First-principles data

## monoclinic double perovskite NbInSr$_{2}$O$_{6}$, oxygen vacancy, Wyckoff 4e, x = 0.26, y = 0.73, z = 0.46
r²SCAN with HSE06 band edges results
emission width at 300 K (hole capture at charge +1): 0.65 eV

## Na2Ca3B5O8(SO4)2(OH)2Cl (space group C2/c), Se on Cl's site
r²SCAN with HSE06 band edges results
emission width at 300 K (electron capture at charge 0): 0.82 eV

## CuInSiS4 (space group I-4), Tm on In's site
r²SCAN with HSE06 band edges results
emission width at 300 K (hole capture at charge -2): 0.40 eV

## Li2SrGeS4 (space group I-42m), Na on Sr's site
r²SCAN with HSE06 band edges results
emission width at 300 K (electron capture at charge 0): 0.49 eV

## ZrCa$_{2}$O$_{4}$ (space group Pbam, no. 55), substitutional lithium impurity at the calcium site
r²SCAN with HSE06 band edges results
remark: further charges may be stable
emission width at 300 K (electron capture at charge 0): 0.69 eV

## Cs2SO4 (space group Pnma), Ca on Cs's site, site 4c at 0.33 0.25 0.91
r²SCAN with HSE06 band edges results
remark: further charges may be stable
emission width at 300 K (hole capture at charge 0): 1.18 eV

## RbSmO2 (space group R-3m), Zr on Sm's site
r²SCAN with HSE06 band edges results
remark: further charges may be stable
emission width at 300 K (hole capture at charge 0): 0.59 eV

## HfGeO4 (space group I41/a), N on O's site
r²SCAN with HSE06 band edges results
remark: further charges may be stable
emission width at 300 K (electron capture at charge 0): 0.69 eV

## Y2Hf2O5Se2 (space group I4/mmm), Hf on Y's site
r²SCAN with HSE06 band edges results
remark: further charges may be stable
emission width at 300 K (hole capture at charge 0): 0.45 eV

## tetragonal strontium zirconium oxide (space group I4/mcm, no. 140), substitutional iron impurity at the zirconium site
r²SCAN with HSE06 band edges results
remark: further charges may be stable; The perfect crystal gains by a distortion that a defect or a carrier set off in another calculation, so it is probably unstable at 0 K, and these numbers are for the undistorted form
emission width at 300 K (electron capture at charge 0): 0.78 eV

## lithium niobite (space group R3m, no. 160), substitutional chlorine impurity at the oxygen site, 3a site at (0, 0, 0.42)
r²SCAN with HSE06 band edges results
remark: further charges may be stable
emission width at 300 K (hole capture at charge 0): 0.29 eV

## ordered Sr$_{0.5}$Ca$_{0.5}$CO$_{3}$ (space group Pmc2$_{1}$, no. 26), calcium vacancy
r²SCAN with HSE06 band edges results
remark: further charges may be stable
emission width at 300 K (electron capture at charge -1): 0.76 eV

## WZn$_{3}$N$_{4}$ (space group Pmn2$_{1}$, no. 31), nitrogen vacancy, 2a site at (0, 0.14, 0.62)
r²SCAN with HSE06 band edges results
remark: further charges may be stable
emission width at 300 K (hole capture at charge 0): 0.45 eV

## Ca3Al2P4 (space group C2/c), Ca on Al's site
r²SCAN with HSE06 band edges results
remark: further charges may be stable
emission width at 300 K (electron capture at charge 0): 0.41 eV

## BaCaGa4O8 (space group Imm2), Li on Ca's site
r²SCAN with HSE06 band edges results
emission width at 300 K (electron capture at charge 0): 0.84 eV

## tricalcium aluminate (space group I4/mmm, no. 139), calcium self-interstitial
r²SCAN with HSE06 band edges results
remark: further charges may be stable
emission width at 300 K (hole capture at charge +1): 0.78 eV

## MgCu$_{2}$SiTe$_{3}$S (space group Cm, no. 8), substitutional aluminum impurity at the magnesium site
r²SCAN+rVV10 with HSE06 band edges results
emission width at 300 K (hole capture at charge 0): 0.29 eV

## MgSO4 (space group Cmcm), interstitial Mg
r²SCAN with HSE06 band edges results
remark: further charges may be stable
emission width at 300 K (hole capture at charge 0): 0.90 eV

## α-tin(II) selenide (space group Pnma, no. 62), tin-on-selenium antisite
DFT-HSE06 results
emission width at 300 K (hole capture at charge -1): 0.21 eV

## 1T-tin(IV) selenide (space group P$\bar{3}$m1, no. 164), substitutional gallium impurity at the tin site
r²SCAN+rVV10 with HSE06 band edges results
emission width at 300 K (electron capture at charge 0): 0.32 eV

## ordered CuBSe$_{0.5}$S$_{1.5}$ (space group C2, no. 5), substitutional holmium impurity at the copper site
r²SCAN with HSE06 band edges results
remark: further charges may be stable
emission width at 300 K (hole capture at charge +1): 0.50 eV

## Ga$_{2}$AuCuO$_{4}$ (space group P$\bar{6}$m2, no. 187), gallium-on-copper antisite
r²SCAN with HSE06 band edges results
remark: further charges may be stable
emission width at 300 K (electron capture at charge +1): 0.31 eV

## Li2In2SiSe6 (space group Cc), Sn on In's site, site 4a at 0.02 0.4 0.31
r²SCAN+rVV10 with HSE06 band edges results
emission width at 300 K (hole capture at charge 0): 0.42 eV

## HfZr3O8 (space group I-42m), Nb on Zr's site, site 4d at 0 0.5 0.25
DFT-HSE06 results
emission width at 300 K (hole capture at charge 0): 0.70 eV

## zinc blende gallium(III) arsenide, substitutional strontium impurity at the gallium site
DD-RSH-CAM results
emission width at 300 K (electron capture at charge 0): 0.35 eV

## monoclinic AlGaO$_{3}$ (space group C2/m, no. 12), aluminum self-interstitial
r²SCAN with HSE06 band edges results
remark: further charges may be stable
emission width at 300 K (hole capture at charge +1): 0.77 eV

## WY$_{6}$O$_{12}$ (space group R$\bar{3}$, no. 148), yttrium vacancy
r²SCAN with HSE06 band edges results
emission width at 300 K (electron capture at charge -2): 0.67 eV

## VBa$_{2}$N$_{3}$ (space group Cmce, no. 64), nitrogen vacancy, 8f (0, 0.1, 0.37)
r²SCAN with HSE06 band edges results
remark: further charges may be stable
emission width at 300 K (electron capture at charge +2): 0.38 eV

## sillimanite (Al$_{2}$SiO$_{5}$), aluminum-on-silicon antisite
r²SCAN with HSE06 band edges results
emission width at 300 K (electron capture at charge 0): 0.76 eV

## lithium orthoborate (space group P2$_{1}$/c, no. 14), substitutional cobalt impurity at the lithium site, Wyckoff 4e, x = 0.01, y = 0.23, z = 0.48
r²SCAN with HSE06 band edges results
emission width at 300 K (hole capture at charge 0): 0.83 eV

## ordered Sr$_{0.25}$Ca$_{0.75}$Te (space group Cmmm, no. 65), substitutional nitrogen impurity at the tellurium site, on the 4i (0, 0.25, 0) site
r²SCAN+rVV10 with HSE06 band edges results
emission width at 300 K (electron capture at charge 0): 0.41 eV

## ZrAc$_{2}$Cs$_{2}$Se$_{6}$ (space group C2/m, no. 12), selenium vacancy, on the 8j site with fractional coordinates 0.21, 0.15, 0.69
r²SCAN+rVV10 with HSE06 band edges results
remark: further charges may be stable
emission width at 300 K (hole capture at charge +1): 0.41 eV